## SiSn [P63mc], +3% biaxial strain in the (0001) plane, other dimensions held
PET-OMAD-S (machine-learned potential) results
E_strained − E_unstrained: 19.61 meV/atom
average in-plane stress (σxx + σyy)/2 (tensile > 0): 3.615 GPa

## Si2CN4 [Aea2], (010) biaxial strain, ε = -1.5%
GFN1-xTB (tight binding) results
E_strained − E_unstrained: 3.564 meV/atom
average in-plane stress (σxx + σyy)/2 (tensile > 0): -2.662 GPa

## B2 CoFe [Pm-3m], +1.5% biaxial strain in the (110) plane
EAM (force field) results
E_strained − E_unstrained: 5.356 meV/atom
average in-plane stress (σxx + σyy)/2 (tensile > 0): 4.848 GPa

## HfPt2S2Se4 [P3m1], -1.6% biaxial strain in the (0001) plane
rev-vdW-DF2 results
E_strained − E_unstrained: 5.489 meV/atom
average in-plane stress (σxx + σyy)/2 (tensile > 0): -2.553 GPa

## CsVAs2O7 [C2], +4.5% biaxial strain in the (010) plane, other dimensions held
PET-OMat-S (machine-learned potential) results
E_strained − E_unstrained: 15.53 meV/atom
average in-plane stress (σxx + σyy)/2 (tensile > 0): 2.569 GPa

## La4SiGeBr4 [P2/m], +2.4% [100]/[010] shear strain
r²SCAN+D3(BJ) results
E_strained − E_unstrained: 1.493 meV/atom
shear stress component: 0.592 GPa

## ZnCd5S3Se3 [P3m1], (10-10) biaxial strain, ε = -1.5%
MACE-MPA-0 (machine-learned potential) results
E_strained − E_unstrained: 2.556 meV/atom
average in-plane stress (σxx + σyy)/2 (tensile > 0): -1.002 GPa

## Mn2IrCo2PdGa2 [P-4m2], +2.4% biaxial strain in the (001) plane, other dimensions held
r2SCAN meta-GGA results
remark: doubtful
E_strained − E_unstrained: 16.41 meV/atom

## digallium pentatelluride (Ga2Te5) [Cmc21], [100] axis strained by +1.6%, remaining dimensions unchanged
rev-vdW-DF2 results
E_strained − E_unstrained: 1.464 meV/atom
uniaxial tensile stress (negative in compression): 0.956 GPa

## V2RbCsN4 [F-43m], -3.6% (001) biaxial strain, out-of-plane dimension fixed
DFT (PBEsol) results
E_strained − E_unstrained: 37.19 meV/atom
average in-plane stress (σxx + σyy)/2 (tensile > 0): -10.15 GPa

## Sn2BiScSe2S3 [Cm], +1.2% biaxial strain in the (001) plane
PET-OMat-S (machine-learned potential) results
E_strained − E_unstrained: 2.117 meV/atom
average in-plane stress (σxx + σyy)/2 (tensile > 0): 1.014 GPa

## AgBC4PN3 [R3m], uniaxially strained by +2.4% along [11-20]
DFT (PBEsol) results
E_strained − E_unstrained: 0.427 meV/atom
uniaxial tensile stress (negative in compression): 0.311 GPa

## Zn5CdSSe5 [P3m1], uniaxially strained by -1.6% along [11-20]
Stillinger-Weber (force field) results
E_strained − E_unstrained: 1.501 meV/atom
uniaxial tensile stress (negative in compression): -1.272 GPa

## W3S2Se2Te2 [P3m1], (0001) biaxial strain, ε = -1%
r²SCAN+D3(BJ) results
E_strained − E_unstrained: 3.285 meV/atom
average in-plane stress (σxx + σyy)/2 (tensile > 0): -2.395 GPa

## Y3IrAl3SnGe [P-6], +1.5% uniaxial strain along [11-20], other dimensions held
MACE-MPA-0 (machine-learned potential) results
E_strained − E_unstrained: 1.649 meV/atom
uniaxial tensile stress (negative in compression): 1.652 GPa

## gamma-CsPbI3 [Pnma], +0.75% biaxial strain in the (001) plane
r2SCAN meta-GGA results
E_strained − E_unstrained: 0.303 meV/atom
average in-plane stress (σxx + σyy)/2 (tensile > 0): 0.159 GPa